Simulation summary

Crystal	System	Functional	Remark	Result
Si substituting for Cu at the coincidence interface of Al-terminated θ-CuAl2(001) with O-terminated α-quartz SiO2(0001)	1.08 nm² of interface per solute atom, surface cell ratio 3:5, relative rotation 15°, residual SiO2 strain 3.5% / -0.4%	DFT (r2SCAN)	not checked against measurements; an idealized interface, with no sites tried inside the SiO2; the partner has distorted	segregation energy from a substitutional site in bulk CuAl2 (negative if bound) (most stable site) -0.22 eV
Cl replacing Cu at the metastable configuration of the θ-CuAl2 Σ5 (310)[001] symmetric tilt GB	substitutional at a Cu site 1.2 Å from the GB plane, one solute per 0.91 nm²	DFT (r2SCAN)	not checked against measurements; a lower structure may exist; the solute relaxes over 1 Å off that site	segregation energy from a substitutional site in bulk CuAl2 (negative if bound) -1.38 eV